DFT results

crystal & case & functional & remark & result \\
\hline
Fe substituting for Al or In at the In$_{0.5}$Al$_{0.5}$As/InP(001) interface & 1.43 x 10^14 cm^-2 & r2SCAN meta-GGA & - & E$_{rel}$ (Al site, In$_{0.5}$Al$_{0.5}$As interior, main interface site = 0) 0.12 eV \\
Si(001)/TiSi(101) heterointerface with C atoms occupying Si sites & 1.69 x 10^14 cm^-2 & r2SCAN meta-GGA & another sort of site lies lower; a lone dopant may differ; an idealized interface; this method failed its lab check & substitutional impurity energy on the silicon site in the second atomic plane of TiSi, referenced to the principal interface site 0.15 eV; ΔE (main interface site → interfacial interstitial site) -0.54 eV; E$_{rel}$ (Si site, TiSi interior, main interface site = 0) 0.62 eV; ΔE (main interface site → interstitial site in bulk TiSi) -0.38 eV \\
interfacial C_Si in the abrupt model of SiO$_2$ on Si(111) & 1.95 x 10^14 cm^-2 & r2SCAN meta-GGA & energies inside the oxide are probably several eV too high; an idealized interface; this method failed its lab check & E$_{rel}$ (Si site, SiO$_2$ interior, main interface site = 0) 5.51 eV \\
P_Ge or P_Si substitutional defect at the C49-TiSi$_2$(010)/Si$_{0.5}$Ge$_{0.5}$(001) interface & 1.62 x 10^14 cm^-2 & r2SCAN meta-GGA & an idealized interface; this method failed its lab check & substitutional impurity energy on the Si site in bulk C49-TiSi$_2$, relative to the main interface site 1.08 eV \\
Si(001)/Pt$_2$Si(001) heterointerface with C atoms occupying Si sites & 1.69 x 10^14 cm^-2 & HSE06 hybrid DFT & another sort of site lies lower; the contact is strongly strained; a lone dopant may differ; an idealized interface; the same calculation in r2SCAN failed its lab check & relative energy when substituting for Si in the bulk-like region of Si (main interface site = 0) 0.36 eV; relative energy (Si site in the 3rd Si atomic layer vs. main interface site) 0.00 eV; E$_{rel}$ (Si site, Pt$_2$Si interior, main interface site = 0) 4.08 eV \\
Si(001)/ZrSi$_2$(010) heterointerface with Sb atoms occupying Si sites & 1.69 x 10^14 cm^-2 & HSE06 hybrid DFT & the contact is strongly strained; an idealized interface; the same calculation in r2SCAN failed its lab check & relative energy when substituting for Si in the bulk-like region of Si (main interface site = 0) 0.82 eV; relative energy (Si site in the 3rd Si atomic layer vs. main interface site) 0.51 eV; substitutional impurity energy on the silicon site in the second atomic plane of ZrSi$_2$, referenced to the principal interface site 0.00 eV; E$_{rel}$ (Si site, ZrSi$_2$ interior, main interface site = 0) -0.32 eV \\
W_Ti at the C49-TiSi$_2$(010)/Si(001) interface & 1.69 x 10^14 cm^-2 & HSE06 hybrid DFT & the contact is strongly strained; an idealized interface; the same calculation in r2SCAN failed its lab check & substitutional impurity energy on the Ti site in the second atomic layer of C49-TiSi$_2$, relative to the main interface site 0.00 eV; substitutional impurity energy on the Ti site in bulk C49-TiSi$_2$, relative to the main interface site 0.93 eV \\
Si(001)/TiN(001) heterointerface with P atoms occupying Si sites & 1.35 x 10^14 cm^-2 & HSE06 hybrid DFT & an idealized interface; the same calculation in r2SCAN failed its lab check & relative energy when substituting for Si in the bulk-like region of Si (main interface site = 0) 1.54 eV; relative energy (Si site in the 3rd Si atomic layer vs. main interface site) 0.78 eV; substitutional impurity energy in the first atomic plane of silicon, referenced to the principal interfacial site 0.00 eV \\